Calculations on Pt6GeSi2 (Cmcm) with PET-OMAD-S (machine-learned potential) yield a G_VRH of 57.51 GPa, a polycrystalline Young's modulus (Hill) of 158.0 GPa, a max. Γ phonon freq. (computed cell) of 381.4 cm-1, an energy relative to the Fmmm ordering of -5.535 meV atom⁻¹, a Voigt-Reuss-Hill Poisson ratio ν_VRH of 0.374 and a speed of sound (longitudinal, polycrystalline) of 4.315 km s⁻¹. Calculations on Sr3Sc4O9 (R3) with rigid-ion Morse (force field) (remark: doubtful) yield a G_VRH of 61.73 GPa, a polycrystalline Young's modulus (Hill) of 160.2 GPa, a second-order elastic constant C11 of 228.1 GPa, a second-order elastic constant C12 of 99.65 GPa, a second-order elastic constant C13 of 67.25 GPa and a second-order elastic constant C33 of 260.5 GPa. With PET-OMat-S (machine-learned potential), we obtain for Co5Al2In (Cmmm) a G_VRH of 64.98 GPa, a polycrystalline Young's modulus (Hill) of 171.4 GPa, a Voigt-Reuss-Hill Poisson ratio ν_VRH of 0.319, a speed of sound (longitudinal, polycrystalline) of 5.636 km s⁻¹, a vt (polycrystal) of 2.904 km s⁻¹ and a θD^el of 417.3 K. Calculations on Nb5W4Mo (P4/mmm) with SevenNet-l3i5 (machine-learned potential) yield a G_VRH of 52.14 GPa, a polycrystalline Young's modulus (Hill) of 146.0 GPa, a second-order elastic constant C11 of 313.6 GPa, a second-order elastic constant C12 of 209.7 GPa, a second-order elastic constant C13 of 209.7 GPa and a second-order elastic constant C33 of 313.1 GPa. Calculations on Zr2Ag (Cmmm) with EAM (force field) yield a G_VRH of 29.25 GPa, a polycrystalline Young's modulus (Hill) of 80.39 GPa, a Voigt-Reuss-Hill Poisson ratio ν_VRH of 0.374, a speed of sound (longitudinal, polycrystalline) of 4.401 km s⁻¹, a vt (polycrystal) of 1.974 km s⁻¹ and a θD^el of 238.8 K. Calculations on Cr4NiGaC2 (P-6m2) with SevenNet-0 (machine-learned potential) yield a G_VRH of 47.37 GPa, a polycrystalline Young's modulus (Hill) of 129.5 GPa, a second-order elastic constant C11 of 195.8 GPa, a second-order elastic constant C12 of 113.4 GPa, a second-order elastic constant C13 of 155.6 GPa and a second-order elastic constant C33 of 294.2 GPa. Calculations on FeCo4Pd (P6/mmm) with PET-OMat-S (machine-learned potential) yield a G_VRH of 64.42 GPa, a polycrystalline Young's modulus (Hill) of 172.1 GPa, a second-order elastic constant C11 of 305.4 GPa, a second-order elastic constant C12 of 142.5 GPa, a second-order elastic constant C13 of 94.07 GPa and a second-order elastic constant C33 of 305.3 GPa. With MACE-MPA-0 (machine-learned potential), we obtain for MgZr8 (P6/mmm) a G_VRH of 36.01 GPa, a polycrystalline Young's modulus (Hill) of 94.93 GPa, a second-order elastic constant C11 of 142.4 GPa, a second-order elastic constant C12 of 64.79 GPa, a second-order elastic constant C13 of 53.82 GPa and a second-order elastic constant C33 of 153.8 GPa. Calculations on CdZrO3 (R-3) with MACE-MPA-0 (machine-learned potential) yield a G_VRH of 38.65 GPa, a polycrystalline Young's modulus (Hill) of 105.7 GPa, a second-order elastic constant C11 of 230.6 GPa, a second-order elastic constant C12 of 131.5 GPa, a second-order elastic constant C13 of 84.49 GPa and a second-order elastic constant C33 of 169.4 GPa. With SevenNet-0 (machine-learned potential), we obtain for RuCoNi2Al6 (P3m1) a G_VRH of 42.90 GPa, a polycrystalline Young's modulus (Hill) of 116.6 GPa, a second-order elastic constant C11 of 190.0 GPa, a second-order elastic constant C12 of 110.8 GPa, a second-order elastic constant C13 of 98.06 GPa and a second-order elastic constant C33 of 247.9 GPa. Calculations on In4TeS3 (C2/m) (ordered Cm structure with 50% unlike-atom pairs) with PET-MAD-S 1.6 (machine-learned potential) yield a G_VRH of 16.50 GPa, a polycrystalline Young's modulus (Hill) of 41.20 GPa, a max. Γ phonon freq. (computed cell) of 318.2 cm-1, an energy relative to the Pm ordering of -3.726 meV atom⁻¹, a Voigt-Reuss-Hill Poisson ratio ν_VRH of 0.248 and a speed of sound (longitudinal, polycrystalline) of 3.063 km s⁻¹. Calculations on CaGeAs2O8 (C2/m) with PBEsol yield a G_VRH of 48.92 GPa, a polycrystalline Young's modulus (Hill) of 119.4 GPa, a Voigt-Reuss-Hill Poisson ratio ν_VRH of 0.221, a speed of sound (longitudinal, polycrystalline) of 5.623 km s⁻¹ and a vt (polycrystal) of 3.367 km s⁻¹. With SevenNet-0 (machine-learned potential), we obtain for TiRhCoCd (F-43m) a G_VRH of 21.47 GPa, a polycrystalline Young's modulus (Hill) of 61.50 GPa, a second-order elastic constant C11 of 166.7 GPa, a second-order elastic constant C12 of 142.6 GPa, a second-order elastic constant C44 of 31.56 GPa and a Voigt-Reuss-Hill Poisson ratio ν_VRH of 0.432. With MACE-MPA-0 (machine-learned potential), we obtain for Nb5Rh (C2/m) a G_VRH of 50.95 GPa, a polycrystalline Young's modulus (Hill) of 141.6 GPa, a Voigt-Reuss-Hill Poisson ratio ν_VRH of 0.390, a speed of sound (longitudinal, polycrystalline) of 5.602 km s⁻¹, a vt (polycrystal) of 2.379 km s⁻¹ and a θD^el of 308.8 K. Calculations on Mn4ZnGaC2 (P-6m2) with MACE-MPA-0 (machine-learned potential) yield a G_VRH of 84.48 GPa, a polycrystalline Young's modulus (Hill) of 205.5 GPa, a second-order elastic constant C11 of 250.2 GPa, a second-order elastic constant C12 of 67.08 GPa, a second-order elastic constant C13 of 66.34 GPa and a second-order elastic constant C33 of 194.2 GPa. Calculations on MgAl2HfO6 (R3) with r2SCAN yield a G_VRH of 112.5 GPa, a polycrystalline Young's modulus (Hill) of 284.1 GPa, a second-order elastic constant C11 of 399.4 GPa, a second-order elastic constant C12 of 170.8 GPa and a second-order elastic constant C13 of 98.77 GPa.